First-principles data

* gaseous Co(NMe2)2, name: bis(dimethylamido)cobalt: ωB97M-V//ωB97X-D3(BJ) multiplicity of the most stable spin state 4
* gaseous OsBr, name: osmium monobromide: ωB97M-V//ωB97X-D3(BJ) multiplicity of the most stable spin state 4
* gaseous Ru(allyl)Br(CO)3, name: (allyl)bromotricarbonylruthenium: ωB97M-V//ωB97X-D3(BJ) multiplicity of the most stable spin state 1
* gaseous Ir(cyclo[CH2CH2CHCHCH2CHCHCH])(acac), acac: acetylacetonate: ωB97M-V//ωB97X-D3(BJ) lowest-energy spin multiplicity 2
* gaseous RuS2, name: ruthenium disulfide: ωB97M-V//ωB97X-D3(BJ) (remark: a ground state's spin is unsure) multiplicity of the most stable spin state 3
* gaseous AuCl3, name: gold trichloride: ωB97M-V//ωB97X-D3(BJ) multiplicity of the most stable spin state 1
* gaseous WMe4⁺, cation of: tetramethyltungsten: ωB97M-V//ωB97X-D3(BJ) multiplicity of the most stable spin state 2
* gaseous IrBr4⁺, cation of: iridium tetrabromide: ωB97M-V//ωB97X-D3(BJ) multiplicity of the most stable spin state 1
* gaseous Ir(cod)⁺, cation of: (1,5-cyclooctadiene)iridium: ωB97M-V//ωB97X-D3(BJ) multiplicity of the most stable spin state 1
* gaseous Ru(chd)(CO)2⁺, cation of: dicarbonyl(1,3-cyclohexadiene)ruthenium: ωB97M-V//ωB97X-D3(BJ) multiplicity of the most stable spin state 2
* gaseous MnCl(CO)3, name: tricarbonylchloromanganese: ωB97M-V//ωB97X-D3(BJ) multiplicity of the most stable spin state 1
* gaseous As(NMe2)2: ωB97M-V//PBE0-D3(BJ) multiplicity (2S + 1) of the ground state 2
* gaseous Ag(EtCp): ωB97M-V//PBE0-D3(BJ) multiplicity (2S + 1) of the ground state 1
* gaseous ZrCp2⁻, anion of: bis(cyclopentadienyl)zirconium: ωB97M-V//ωB97X-D3(BJ) multiplicity of the most stable spin state 4
* gaseous Te2⁺, cation of: ditellurium: ωB97M-V//ωB97X-D3(BJ) multiplicity of the most stable spin state 2
* gaseous Nb(OEt)⁻, anion of: ethoxoniobium: ωB97M-V//ωB97X-D3(BJ) multiplicity of the most stable spin state 4
* gaseous NHF⁻, in loosely held pieces, anion of: fluorohydridonitrogen: ωB97M-V//ωB97X-D3(BJ) multiplicity of the most stable spin state 3
* gaseous Fe(dmbd)(CO)2⁻, anion of: dicarbonyl(2,3-dimethylbutadiene)iron: ωB97M-V//ωB97X-D3(BJ) multiplicity of the most stable spin state 2
* gaseous Si(OH): ωB97M-V//PBE0-D3(BJ) multiplicity (2S + 1) of the ground state 2
* gaseous RhH(CO)⁻, anion of: carbonylhydridorhodium: ωB97M-V//ωB97X-D3(BJ) multiplicity of the most stable spin state 2
* gaseous Mo(N2), name: (dinitrogen)molybdenum: ωB97M-V//ωB97X-D3(BJ) multiplicity of the most stable spin state 7
* gaseous RuBr2(CO)3, name: dibromotricarbonylruthenium: ωB97M-V//ωB97X-D3(BJ) multiplicity of the most stable spin state 1
* gaseous GeOF⁻, anion of: fluorooxogermanium: ωB97M-V//ωB97X-D3(BJ) multiplicity of the most stable spin state 1
* gaseous Mo(OH)⁻, anion of: hydroxomolybdenum: ωB97M-V//ωB97X-D3(BJ) multiplicity of the most stable spin state 5
* gaseous VCp2, name: bis(cyclopentadienyl)vanadium: ωB97M-V//ωB97X-D3(BJ) multiplicity of the most stable spin state 4
* gaseous NiI(NH2)⁻, anion of: amidoiodonickel: ωB97M-V//ωB97X-D3(BJ) multiplicity of the most stable spin state 2
* gaseous ScCp⁻, anion of: (cyclopentadienyl)scandium: ωB97M-V//ωB97X-D3(BJ) multiplicity of the most stable spin state 2
* gaseous CuF(dmap)⁺, cation of: (1-dimethylamino-2-propoxo)fluorocopper: ωB97M-V//ωB97X-D3(BJ) (remark: a ground state's spin is unsure; the ion is at best metastable) multiplicity of the most stable spin state 3
* gaseous Sn(nacnac)2, nacnac: N,N'-dimethyl-2,4-pentanediiminato: ωB97M-V//PBE0-D3(BJ) multiplicity (2S + 1) of the ground state 1
* gaseous Ir(C5Me5), name: (pentamethylcyclopentadienyl)iridium: ωB97M-V//ωB97X-D3(BJ) (remark: a ground state's spin is unsure) multiplicity of the most stable spin state 3
* gaseous [MoH4]2: ωB97M-V//PBE0-D3(BJ) (remark: spin-contaminated) multiplicity (2S + 1) of the ground state 1
* gaseous OsBr4, name: osmium tetrabromide: ωB97M-V//ωB97X-D3(BJ) (remark: a ground state's spin is unsure) multiplicity of the most stable spin state 1